First-principles data

According to LAK on r2SCAN geometries, an O atom (bonded to 2 In and 1 Ga at 1.88 to 2.15 Å) (the higher in coupling of 2 such) in non-crystalline In–Ga–Zn oxide with [In]:[Ga]:[Zn] = 3:1:1 (defect-free, quenched sample 4) (remark: such values missed their lab check; a learned potential made the glass) has a NQCC C_Q for ¹⁷O of 3.13 MHz. According to PBE0-D3(BJ), gaseous MnCp(CO)2(OH2) has a dipole moment of 3.74 D, an E<sub>HOMO</sub> of -5.79 eV, a computed HOMO–LUMO gap of 4.60 eV, a vibrational zero-point energy of 336.9 kJ/mol, a standard molar entropy at 298 K of 437 J/(mol K) and a harmonic ν̃ of the most intense IR band of 1998 1/cm.